DFT results

When interstitial Pd (Pd$_{\mathrm{i}}$) diffusion in zincblende zinc telluride (F$\bar{4}$3m, No. 216) (net charge 0) is calculated with HSE06, the migration energy (E$_{m}$) for three-dimensional transport is 0.20 eV.

When the point defect Cd$_{\mathrm{Hg}}$ in Hg$_{3}$CdS$_{4}$ (mercury cadmium sulfide) (Pmn2$_{1}$, No. 31) (2a site at x = 0, y = 0.17, z = 0, growth conditions giving the lowest defect formation energy) is calculated with r2SCAN+rVV10 with HSE06 band edges, the charge-state +2 formation energy (E$_{F}$ at the VB maximum) is 0.65 eV and the charge-state 0 formation energy (E$_{F}$ at the VB maximum) is -0.09 eV.

We ran r²SCAN on the (101) face of Ba$_{3}$Ti$_{2}$S$_{7}$ (barium titanium sulfide) (I4/mmm, No. 139) (top layer a half layer of Ba, then S) and found that its isotropic part of the surface stress tensor (positive for tension) is 0.5 N/m.

We ran r²SCAN on the (010) face of Ga$_{8}$Ge (gallium germanide) (Fmmm, No. 69) (top layer 3 Ga, then Ga$_{2}$Ge) and found that its change in distance of the outermost Ga atoms from the slab midplane on relaxation is -0.02 Å.

When the (100) intermetallic YZn$_{3}$ surface (Pnma, No. 62) (top layer Zn, then Zn and, on the other side, top layer Zn, then YZn) is calculated with r²SCAN, the averaged surface energy E$_{surf}$ is 1.32 J m-2 and the tensile surface stress averaged over both faces and all in-plane directions is 0.6 N/m.

When Sm on Sr's site in Sr5Ge2N6 (C2/c) (site 8f at 0.16 0.41 0.72) is calculated with r2SCAN with HSE06 band edges (remark: 4f levels left out), the trap level E$_{t}$ − E$_{v}$ (+1/0) is 2.50 eV and the trap depth E$_{c}$ − E$_{t}$ (+1/0) is 0.01 eV.

When the point defect Se$_{\mathrm{S}}$ in Mg$_{2}$SeS (R$\bar{3}$m, No. 166) (in the growth limit that most favours this defect) is calculated with r2SCAN with HSE06 band edges, the formation energy (E$_{F}$ = E$_{g}$/2) is -0.08 eV.

When the (110) Cs$_{2}$LiCoC$_{6}$N$_{6}$ surface (Fm$\bar{3}$m, No. 225) (top layer 2 N, then 2 C, from the bulk band edges) is calculated with HSE06, the E$_{vac}$ − E$_{VBM}$ is 9.2 eV.